Calculated properties

amorphous InGaZnO4, O atom (bonded to 3 In; to 3 In and 1 Ga without the defect; 3.06 Å from the defect) at an O vacancy (charge +2; the missing O was bonded to 1 In, 1 Ga and 1 Zn; nearest metals Ga at 2.3 Å, In at 2.5 Å, Zn at 2.7 Å, Ga at 2.7 Å and Ga at 3.2 Å) / DFT-r2SCAN (remark: such values missed their lab check; a learned potential made the glass) / C_Q (e²qQ/h) of ¹⁷O 3.63 MHz / η (EFG) 0.16